Computed values

* WAl2Sr3O9 (P-3m1, no. 164), free holes: HSE06 + SOC Seebeck coefficient (1e+18 cm⁻³ doping, 300 K) 588 uV/K, Seebeck coefficient (1e+19 cm⁻³ doping, 300 K) 392 uV/K, Seebeck coefficient (1e+20 cm⁻³ doping, 300 K) 218 uV/K, Seebeck coefficient (1e+21 cm⁻³ doping, 300 K) 121 uV/K
* ordered Ga0.2Al0.8Sb (Imm2, no. 44): r2SCAN and r2SCAN+rVV10 (remark: signs depend on the cell's orientation) purely electronic Pockels coefficient r13 -3.07 pm/V, purely electronic Pockels coefficient r51 -3.09 pm/V, purely electronic Pockels coefficient r42 2.95 pm/V, purely electronic Pockels coefficient r23 2.96 pm/V, purely electronic Pockels coefficient r33 -0.08 pm/V
* lithium orthothioborate (Pnma, no. 62), T = 600 K: r2SCAN 100 × F_cubic/F_harmonic at classical thermal displacements 28, percentage contribution of four-phonon processes to the scattering of heat-carrying phonons 22, coherences' conductivity κ_C as a percentage of total lattice thermal conductivity 22
* Pt3NiSi4 (P2_1/m, no. 11): r2SCAN Tc with μ* = 0.10 0.35 K, Tc with μ* = 0.16 0.00 K
* Co3BaO6 (C2/m, no. 12), T = 600 K: r2SCAN+U ω at 50% κ_ph accumulation 208 cm⁻¹, ω at 90% κ_ph accumulation 359 cm⁻¹
* BaCaZnP2 (Cmc21): r2SCAN+rVV10 vibrational free energy at 50 K 31 meV atom⁻¹, vibrational free energy at 100 K 27 meV atom⁻¹, vibrational free energy at 200 K 8 meV atom⁻¹, vibrational free energy at 298 K -23 meV atom⁻¹, vibrational free energy at 600 K -158 meV atom⁻¹, vibrational free energy at 1000 K -397 meV atom⁻¹
* GaNi2Ti2Sb (I-42d, no. 122): r2SCAN total (electronic + ionic) dielectric constant 28.5
* NiAs-type palladium antimonide: PBEsol + SOC resistivity temperature coefficient α at 300 K 0.34 % per K, resistivity ρ at T = 77 K 3.2 μΩ cm, ρ_wire (8 nm, 300 K, best of three axes) 29 μΩ cm, current-weighted MFP at 300 K 7.4 nm, transport relaxation time τ_tr (Drude model, 300 K) 7.5 fs, electronic thermal conductivity LσT at 300 K (Wiedemann–Franz) 48 W m-1 K-1
* ScCuBaS3 (Cmcm, no. 63), free holes: HSE06 + SOC Seebeck coefficient (1e+18 cm⁻³ doping, 300 K) 467 uV/K, Seebeck coefficient (1e+19 cm⁻³ doping, 300 K) 275 uV/K, Seebeck coefficient (1e+20 cm⁻³ doping, 300 K) 125 uV/K, Seebeck coefficient (1e+21 cm⁻³ doping, 300 K) 52 uV/K
* SnAl4O7 (Pmn2_1, no. 31): r2SCAN average vibrational frequency of the aluminum atoms 476 cm⁻¹, average vibrational frequency of the tin atoms 121 cm⁻¹, average vibrational frequency of the oxygen atoms 488 cm⁻¹
* Co3W (Pmmn, no. 59): r2SCAN 1D u_rms(W) at 0 K 0.028 Å, 1D u_rms(Co) at 0 K 0.037 Å
* VNb6In2Cl18 (R-3, no. 148): r2SCAN+U vibrational free energy at 50 K 34 meV atom⁻¹, vibrational free energy at 100 K 30 meV atom⁻¹, vibrational free energy at 200 K 10 meV atom⁻¹, vibrational free energy at 298 K -19 meV atom⁻¹, vibrational free energy at 600 K -152 meV atom⁻¹, vibrational free energy at 1000 K -388 meV atom⁻¹